Calculated properties

formula & space group & theory & average volume per atom [Å³/atom] \\
\hline
F7KNi2 & Imma & r²SCAN+U & 13 \\
F6NaNi2Rb & R32 & r²SCAN+rVV10 & 12 \\